Computed values

DFT-HSE06 predicts that Li2HfZn2In in I4/mmm (remark: doubtful) has a mixing energy relative to Li2HfZn3 and Li2HfIn3 in the P4/mmm structure of -3.061 meV atom⁻¹.

optB86b-vdW gives Li2HfZnIn2 in I4mm (remark: doubtful: it includes the strain energy of another functional's geometry) a mixing energy relative to Li2HfZn3 and Li2HfIn3 in the P4/mmm structure of -3.267 meV atom⁻¹.